| Crystal | Symmetry | System | Method | Remark | Result |
|---|---|---|---|---|---|
| isolated W adatom on Al(111) whose top layer contains Pt at a fraction of 1/4 | - | - | RPBE | the same calculation in r2SCAN+rVV10 missed its lab check on metal adatoms; a lower site may have been missed; the adatom is metastable, as it's lower once it enters or rearranges the surface; the added element's arrangement is assumed | atomic adsorption energy with respect to the isolated atom (negative means binding) -3.520 eV |
| m-HfO₂ | - | calcium–titanium defect pair (CaHf–TiHf), charge -1, spin 1/2, about C1 symmetry, nucleus: O with 1 Ti at 1.87 Å, 1 Hf at 2.12 Å and 1 Ca at 2.53 Å, 2.16 Å from the atom with the most spin | r2SCAN on HSE06 geometries | this charge is never the stable one; in a test radical the isotropic part was over 25% off the all-electron value | a_iso(¹⁷O) -68.0 MHz; anisotropic ¹⁷O hyperfine coupling constant b (A∥ = a + 2b) -61.7 MHz |
| wurtzite GaN | - | fluorine–sulfur defect pair (FN–SN), spin-polarized, total moment 0 μB at charge state +3 and 1 μB at charge state +2, not the lowest-energy structure but a metastable one at charge state +3 | HISS | one charge is never the lowest (negative U); the pair isn't bound at some charges; such values missed their lab check | vertical electron photoionization energy of the defect in charge state +2 3.10 eV; vertical transition energy for radiative hole capture, initial charge state +2 0.95 eV |
| a-InZnO (In:Zn = 5:1) | - | In atom (bonded to 6 O; to 5 O without the defect; 3.50 Å from the defect) at interstitial H (charge -1; as a hydroxyl; nearest metals Zn at 2.2 Å, In at 2.4 Å, In at 2.5 Å, In at 2.7 Å and In at 3.1 Å) | LAK on r2SCAN geometries | such values missed their lab check, which had only other elements; a learned potential made the glass; the structure isn't a minimum in HSE06; it may ionize in a larger cell; metals trap two of the electrons, and in HSE06 such forms are almost never as stable as charge +1; includes a lasting rearrangement of the glass | ¹¹⁵In C_Q -249 MHz |
| aqueous [Zr(C10H14N2O8)(H2O)2]²⁺ | - | dodecahedral, singlet, ligand bound by 2 amine N and 4 carboxyl O, protonated at carboxyl O ×2; ligand, in any protonation state: ethylenediaminetetraacetate | ωB97M-V/SMD//B3LYP-D4 with no outer waters | - | minimum WBI of the Zr–O bonds to the ligand's carboxyl donor atoms 0.37; maximum Zr–O(carboxyl) Wiberg bond index (WBI) 0.63; lowest Zr–N(amino) Wiberg bond order 0.34; highest Wiberg bond order from Zr to the ligand's amine N 0.35; lowest Zr–H2O bond order (Wiberg) 0.34; greatest Zr–Ow Wiberg index among the water ligands 0.38 |
| a-GaZnO (Ga:Zn = 2:1) | - | O atom (of a hydroxyl; neighbours Ga at 1.89 Å (which has 4 O), Zn at 2.09 Å (4 O), Zn at 2.45 Å (5 O); H at 0.990 Å; 0.99 Å from the defect) at interstitial H (charge -1; as a hydroxyl; nearest metals Ga at 2.2 Å, Ga at 2.2 Å, Zn at 2.4 Å, Ga at 2.9 Å and Ga at 3.1 Å) | r2SCAN ΔSCF | a learned potential made the glass; metals trap two of the electrons; without the cell's charged background, about 0.2 eV higher per unit of positive charge | ΔEB(O 1s) with respect to the pristine-film O average 0.86 eV |
| In on Ti's site in amorphous TiSi | - | mean over sites | PBEsol on r2SCAN geometries | not checked against measurements; a learned potential made the glass; some hops differ from the host atom's; sites were chosen for an easy hop of the host's atom | vacancy binding energy, Eb, with a neighbouring Ti vacancy (positive if attractive) 0.23 eV |
| bromellite (BeO) | - | sodium–vacancy pair moving on the beryllium sublattice, path: the lowest for long-range travel within one plane, charge -3 | r²SCAN | the pair may not be bound; not checked against measurements | diffusion barrier 1.91 eV; activation volume for migration (positive when the barrier increases with pressure) 2.1 Å3; biaxial strain sensitivity of the activation energy for migration, (001) plane, tension positive -99 meV/%; min. dE_m/dε over orientations (uniaxial stress ∥ [100], tensile ε > 0) -85 meV/%; max. dE_m/dε over orientations (uniaxial stress ∥ [100], tensile ε > 0) 2 meV/% |
| Ce-substituted In₂O₃ (Ia-3, 6.25% of the In sublattice, dopant concentration 1.9×10²¹ cm⁻³) | - | neutral dopants periodically arranged on sites of symmetry 2 with 6-fold oxygen coordination, undoped lattice constants from r2SCAN, SOC omitted | TASK on r2SCAN geometries | not checked against measurements; another form is close in energy, and other methods may prefer it; dopant states pin the Fermi level, so the carrier count is an estimate | mean energy of the lowest majority-spin Ce f level in the conduction band (above the valence band edge) 3.73 eV; bottom of the lowest majority-spin Ce f level in the conduction band (above the valence band edge) 3.72 eV; top of the lowest majority-spin Ce f level in the conduction band (above the valence band edge) 3.75 eV; filling of the lowest majority-spin Ce f level in the conduction band 70 %; share on Ce of the lowest majority-spin Ce f level in the conduction band 98 % |
| hydroxylated bixbyite Y₂O₃(111) substrate with 3.1 × 10¹⁴ bridging OH groups/cm² | - | O atom (in CH3O3S; bonded to S, and to Y of the surface; one of 3 alike) of the adsorbed product of the step OH* + MeSO3H → O3SMe* + H2O, surface coverage 0.52 nm⁻² | r2SCAN ΔSCF on r2SCAN+rVV10 geometries | its lab check passed, but had no case like this; the product may have lower forms | O 1s BE (vs. E_vac of the adsorbate-free surface, one-point calibration to experiment) 536.76 eV; ΔBE(O 1s) vs. the substrate peak 3.86 eV; O 1s initial-state shift vs. the substrate line 2.44 eV; O 1s final-state shift vs. the substrate line 1.42 eV |
| amorphous SiO₂ with a surface OH density of 4.1 nm⁻² | - | band of the symmetric Si-O stretch of O bonded to C and Si (mixed with the Si-C stretch of CH2 bonded to C and Si; one mode per cell) at the reacting site after the step O-H* + Si(nPr)(OMe)3 → O-Si(nPr)(OMe)2* + MeOH, computational cell 1.5 nm² in area | GGA-PBEsol | not checked against measurements; one small patch, and a learned potential made the glass; another conformer than in r2SCAN+rVV10; the product may have lower forms | per-cell infrared absorption intensity for light polarized normal to the surface 60 km/mol |
| ordered AlSb₀.₇₅As₀.₂₅ | P4̄3m, No. 215 | argon interstitial (Arᵢ), alloy with an ordered atomic arrangement | r2SCAN+rVV10 with HSE06 band edges | a lower state may be missing | only stable charge state 0.00 e |
| ruthenium on Si sites in the tetragonal MoSi₂(110) / Ti-terminated TiN(111) coincidence interface | - | area per solute 0.71 nm², supercell with 4:9 surface cells, rotation angle 0.1°, in-plane strains in TiN of 0.9% and 0.6% | r²SCAN | not checked against measurements; an idealized interface, with no sites tried inside the TiN; may not be fully relaxed | E_seg at the most stable segregation site, relative to a substitutional site in bulk MoSi₂ (negative if bound) -2.66 eV |
| tetragonal SrTiO₃ | I4/mcm, No. 140 | cadmium dopant on a titanium site (CdTi), total magnetic moment 0 μB for q = 0 and 1 μB for q = -1 | DD-r2SCAN | one charge is never the lowest (negative U); depends on the cell's size; may include a distortion of the host itself; from an extrapolated curve; such values missed their lab check | Franck–Condon relaxation energy in charge state 0 after a vertical transition from charge state -1 2.82 eV; Huang–Rhys S of the final charge state 0 after a vertical transition at the geometry of charge state -1 65; Franck–Condon relaxation energy in charge state -1 after a vertical transition from charge state 0 3.90 eV; Huang–Rhys S of the final charge state -1 after a vertical transition at the geometry of charge state 0 170 |
| protonolysis reaction MoH(O)₂Cl(g) + H₂(g) → MoH₂(O)₂(g) + HCl(g) | - | - | collision-limit rate theory on r2SCAN-D4//ωB97X-D3(BJ) | the same calculation in ωB97M-V missed its lab check on rates; no saddle was found, and the real rate may be far lower | upper bound on log10(k∞/cm³ molecule⁻¹ s⁻¹) at 100 °C -29.7; upper bound on log10(k∞/cm³ molecule⁻¹ s⁻¹) at 200 °C -25.2; upper bound on log10(k∞/cm³ molecule⁻¹ s⁻¹) at 300 °C -22.3; upper bound on log10(k∞/cm³ molecule⁻¹ s⁻¹) at 400 °C -20.3 |
| aqueous HF etching of the Si–Si bond in SiH₂(NH₂)-SiH₃, a cluster model of Si-rich nitride | - | 3 extra explicit H2O, [etchant] = 1 M, associative pathway | ωB97M-V/SMD//B3LYP-D4 | this method missed its lab check | G_rel of the reactant complex (RC) at 25 °C, with the infinitely separated reactants set to zero 10.2 kJ mol⁻¹; ΔG of TS1 for Si-F bond formation at 25 °C with respect to the separate reactants 15.6 kJ mol⁻¹; relative free energy ΔG of the adduct IM1 at 25 °C (separated reactants taken as zero) -42.8 kJ mol⁻¹; ΔG of the second intermediate vs. separated reactants (adduct, 25 °C) 6.5 kJ mol⁻¹; ΔG_TS3 relative to the separated reactants, Si-Si cleavage, 25 °C 41.9 kJ mol⁻¹; ΔG(INT3) vs. separated reactants (bond broken, new group on the center, 25 °C) 26.7 kJ mol⁻¹ |